Calculated properties

Crystal	Symmetry	System	Method	Result
tetragonal ordered Cs0.25K0.75	P4/mmm, tetragonal	-	MACE-MPA-0 (machine-learned potential)	volume 83.6 Å³/atom
GaTeCl	-	Si substituting for Ga in a sheet, 1 in 12	r2SCAN	lattice constant a 4.116 Å; lattice constant b 5.934 Å; height between the outermost atoms 5.312 Å; mean distance from the doped site to its nearest neighbour 2.091 Å; change in area per atom 0.787 %